Simulation summary

Calculations on BaMn2Sb2 (barium manganese antimonide) [I4/mmm] with r²SCAN (remark: not the ground state; doubtful: it relaxed to a cell whose proportions differ from the given one's by over 8%; without LO-TO splitting) yield a maximum zone-center phonon frequency (no LO-TO splitting) of 181 cm-1.